Calculated properties

H diffusion along the Σ11 (113)[1-10] symmetric tilt grain boundary in fcc Cu by r²SCAN (remark: this method missed its lab check) -> segregation energy from the Cu lattice interior, most stable bulk site as reference (negative = stable segregation) -0.11 eV
B interface diffusion at the Cu(111) ∥ TaN(0001) CSL interface (WC-type TaN, N termination), coincidence-site match of 4:3 surface cells, θ = 30°, TaN strain -0.6%, -0.6% by r²SCAN (remark: this method missed its lab check; an idealized interface) -> segregation energy from the Cu lattice interior, most stable bulk site as reference (negative = stable segregation) -1.49 eV